Calculated properties

When the Te_Cd defect in CdTe (charge 0, atom: Cd with 4 Te at 2.76 to 2.88 Å, 4.6 Å from the defect) is calculated with HSE06 ΔSCF on r2SCAN geometries (remark: such values missed their lab check, which had only other elements), the Cd 3d core-level shift relative to the perfect crystal is -0.20 eV.